First-principles data

Q: What does DFT-HSE06 give for monoclinic Nb10CoRh [C2/m]?
A: The cell volume per atom is 16.7 Å³ per atom.

Task: estimate the vdW-DF2 result for hcp Al [P63/mmc] (-1.6% uniaxial strain along [0001]).
Answer: DOS within ~0.2 eV of E_F 0.424 states/eV per atom, mean carrier speed at the Fermi energy 15.29 10⁵ m/s and uniaxial normal stress (compression negative) -1.008 GPa

Q: What does PBEsol on HSE06 bands + SOC give for 1T-HfS2 [P-3m1]?
A: The electron mobility averaged over all directions at 300 K is 29.40 cm²/(V s), the electron mobility in the ab plane at 300 K is 37.76 cm²/(V s), the c-axis component of the electron mobility tensor at 300 K is 12.68 cm²/(V s), the one-third of the trace of the hole mobility tensor at 300 K is 21.97 cm²/(V s), the μ_h,ab (300 K) is 9.216 cm²/(V s) and the 300 K hole mobility along the crystallographic c axis is 47.47 cm²/(V s).

Task: estimate the r2SCAN+SOC result for tetragonal RuRhPt2Al4 [P4mm].
Answer: formation energy per atom -0.99 eV atom⁻¹

Q: What does HSE03 give for La6Sb3Se2S [C2/m]?
A: The DOS within ~0.4 eV of E_F is 0.368 states/eV per atom and the ΔH_mix relative to La2SbSe (P4/mmm) and La2SbS (P4/mmm) is -1.014 meV atom⁻¹.

Task: estimate the DFT-PBEsol result for monoclinic Ta4CN3 [Pm].
Answer: DOS within ~0.2 eV of E_F 0.430 states/eV per atom, Hill-averaged shear modulus G_H 88.88 GPa, Young's modulus (Voigt–Reuss–Hill average) 243.1 GPa, ν (Hill average) 0.367, longitudinal wave velocity of the polycrystalline aggregate 5.537 km s⁻¹ and v_t (polycrystal) 2.535 km s⁻¹

Task: estimate the DFT-r2SCAN result for tetragonal Y2CuZnSb2O2 [P-4m2] (remark: without LO-TO splitting).
Answer: ω_max(Γ) 502 cm-1

Q: What does PET-OMat-S (machine-learned potential) give for tetragonal Ti2TaZn [P4/mmm] (remark: doubtful: the cell is unstable against strain in DFT)?
A: The elastic modulus C11 is 133.3 GPa, the elastic modulus C12 is 138.2 GPa, the elastic modulus C13 is 103.9 GPa, the elastic modulus C33 is 122.3 GPa and the elastic modulus C44 is 75.67 GPa.